With LDA, we obtain for Ca2Hf3ZrIr4 (space group C222) a volume of 20.9 Å³/atom.
Calculations on a (100) thin film of AlNiRhY2 (thickness t ≈ 8 Å (ordered-cell indices), In substitution at the outermost Al sites) with r²SCAN yield a work function of 3.68 eV.